sodium barium chromium fluoride (Na2Ba3Cr4F20) (No. 14) by r²SCAN+U → net magnetic moment μ 0.41 μB/atom
intermetallic Sc2RuZn2 (No. 139) by DFT (r2SCAN) → volume per atom 16.9 Å³ per atom